r2SCAN+rVV10 with HSE06 band edges predicts that SnO (001) (P4/nmm) grown on Ga$_2$Se$_3$ (010) (Cc) has a valence band offset E$_v$(film) − E$_v$(substrate) of 0.84 eV and a conduction band offset E$_c$(film) − E$_c$(substrate) of -0.97 eV.